At the HISS level, V_O–N complex near the a-Al2O3/a-InGaZn4O7 interface (distance from interface 1 into the amorphous Al2O3: 0.2 Å) (remark: one site in one model; includes a wider rearrangement of the stack; not checked against measurements) shows a binding energy of N relative to a free N atom (positive if bound), charge state 0 before and after binding of 5.08 eV.